{"compound": "Ru1 Sb4 Y3", "space_group": "P-3m1, trigonal", "method": "r2SCAN+rVV10", "volume per atom [Å^3/atom]": 26.5}
{"compound": "Fe2 Hf1 Pd5", "space_group": "I4/mmm, tetragonal", "method": "r2SCAN meta-GGA", "remark": "the crystal is unstable", "energy released in the reaction with solid sulfur [eV per S atom]": 1.62}
{"compound": "Al4 Pd1 Pt1", "space_group": "P4/mmm, tetragonal", "method": "r2SCAN meta-GGA", "magnetization M [μ_B/atom]": 0.00}
{"compound": "ordered LiBe₂In₂.₅Al₂.₅Si₄N₁₂", "space_group": "P1, triclinic", "method": "HSE06 hybrid DFT", "computed direct band gap [eV]": 4.59, "D_calc [g cm⁻³]": 4.45}
{"compound": "Cr1 Gd1 Ni1 Si4 Sm1(011) surface", "space_group": "Pmmn, orthorhombic", "method": "r2SCAN meta-GGA", "WF [eV]": 3.36}
{"compound": "AuSiNS", "space_group": "P4/nnc", "method": "r2SCAN+rVV10", "heat of formation [eV atom⁻¹]": -0.60}
{"compound": "Bi1 O3 Ra1", "space_group": "I4/m, tetragonal", "method": "HSE06 hybrid DFT", "computed direct band gap [eV]": 1.73}
{"compound": "L12 scandium trialuminide", "method": "r2SCAN meta-GGA", "magnetization M [μ_B/atom]": 0.00}
{"compound": "BiTi2O5", "space_group": "P-1", "method": "r2SCAN+U+rVV10", "remark": "the magnetic order is undecided", "maximum local magnetic moment [μB]": 0.15, "saturation magnetization [T]": 0.00, "absolute spin polarisation at the Fermi level [%]": 0.00, "FM stabilisation energy against the most favourable competing order [meV per magnetic atom]": -1}
{"compound": "ordered Zr₀.₅Ti₀.₅S₃", "space_group": "Pm, monoclinic", "method": "r2SCAN+rVV10", "volume per atom [Å^3/atom]": 19.8}
{"compound": "Be1 Hg1 Se2(103) surface", "space_group": "I-42d, tetragonal", "method": "r2SCAN+rVV10", "E_surf [J m⁻²]": 0.60}
{"compound": "Cr1 Cu1 Mg1 Te3", "space_group": "C2/m, monoclinic", "method": "r2SCAN+rVV10", "D_calc [g cm⁻³]": 5.98, "signed distance to the hull of all other phases (positive above) [meV per atom]": 125, "cohesive energy per atom [eV atom⁻¹]": 3.31, "density of states at the Fermi energy [per eV per atom]": 0.32}
{"compound": "Er1 O5 Sb1 Zr1", "space_group": "P2₁/c, monoclinic", "method": "r2SCAN+rVV10", "heat of formation [eV atom⁻¹]": -3.13}
{"compound": "Mg3 Se1 Te2(010) surface", "space_group": "Cc, monoclinic", "method": "r2SCAN+rVV10", "E_surf [J m⁻²]": 0.51}
{"compound": "Be1 Co2 Hf1", "space_group": "Fm-3m, cubic", "method": "r2SCAN meta-GGA", "maximum local magnetic moment [μB]": 0.79, "saturation magnetization [T]": 0.00, "absolute spin polarisation at the Fermi level [%]": 0.00, "FM stabilisation energy against the most favourable competing order [meV per magnetic atom]": -7}
{"compound": "tantalum arsenide", "space_group": "I4₁md, tetragonal", "method": "the RPA on formation and cohesion (on r2SCAN's orbitals)", "atomisation energy per atom within the random phase approximation (RPA) [eV atom⁻¹]": 6.08}
{"compound": "Cu4MgO3", "space_group": "P-42c", "method": "r2SCAN meta-GGA", "volume per atom [Å^3/atom]": 13.5}
{"compound": "LaFeGeH", "space_group": "P4/nmm", "method": "DFT (PBEsol)", "volume per atom [Å^3/atom]": 15.9}
{"compound": "B2 F2 Mg1 O3", "space_group": "P2₁, monoclinic", "method": "HSE06 hybrid DFT", "computed band gap [eV]": 8.95}
{"compound": "Au1 Cl6 V1", "space_group": "P2₁/c, monoclinic", "method": "r2SCAN+U+rVV10", "volume per atom [Å^3/atom]": 24.5}
{"compound": "magnesium metagermanate", "space_group": "C2/m, monoclinic", "experiment": "MgGeO3 (phase not stated): formation enthalpy -1208.3 kJ/mol (298 K)", "method": "r2SCAN meta-GGA", "heat of formation [eV atom⁻¹]": -2.34}
{"compound": "Li8Au", "space_group": "I4/mmm", "method": "r2SCAN meta-GGA", "D_calc [g cm⁻³]": 2.59, "signed distance to the hull of all other phases (positive above) [meV per atom]": 14, "cohesive energy per atom [eV atom⁻¹]": 1.95, "density of states at the Fermi energy [per eV per atom]": 0.39}
{"compound": "B4 Cr2 Ta1 V3", "space_group": "I4/m, tetragonal", "method": "r2SCAN meta-GGA", "magnetization M [μ_B/atom]": 0.03}
{"compound": "Ge3 Mo1 N3", "space_group": "P-62m, hexagonal", "method": "r2SCAN meta-GGA", "volume per atom [Å^3/atom]": 14.3}
{"compound": "Zn8Se7S", "space_group": "F-43m", "method": "HSE06 hybrid DFT", "D_calc [g cm⁻³]": 5.06, "signed distance to the hull of all other phases (positive above) [meV per atom]": 5}
{"compound": "Fe3 Ge1 Nb1 Sc1", "space_group": "P6₃mc, hexagonal", "method": "r2SCAN meta-GGA", "remark": "the magnetic order is undecided", "maximum local magnetic moment [μB]": 2.39, "saturation magnetization [T]": 0.00, "absolute spin polarisation at the Fermi level [%]": 0.00}
{"compound": "Fe1 Ge1 H1 O4", "space_group": "Cc, monoclinic", "method": "r2SCAN meta-GGA", "remark": "not an altermagnet", "current spin polarization along the optimal direction [%]": 0.00, "maximum altermagnetic splitting ΔE_max [eV]": 0.00, "mean altermagnetic band splitting [eV]": 0.000}
{"compound": "Cd1 Fe3 Rh4", "space_group": "Im-3m, cubic", "method": "r2SCAN meta-GGA", "B0 [GPa]": 198}
{"compound": "Ag1 As1 In1 O5", "space_group": "P2₁/c, monoclinic", "method": "r2SCAN+rVV10", "volume per atom [Å^3/atom]": 14.8}
{"compound": "Ag4 Mn1 O3 S1", "space_group": "P-3m1, trigonal", "method": "r2SCAN+rVV10", "D_calc [g cm⁻³]": 6.05, "signed distance to the hull of all other phases (positive above) [meV per atom]": 347, "cohesive energy per atom [eV atom⁻¹]": 3.70, "density of states at the Fermi energy [per eV per atom]": 0.16}
{"compound": "perovskite CaNbO₃", "method": "r2SCAN meta-GGA", "magnetization M [μ_B/atom]": 0.00}
{"compound": "F31 Fe9", "space_group": "P1, triclinic", "method": "HSE06 hybrid DFT", "heat of formation [eV atom⁻¹]": -2.37}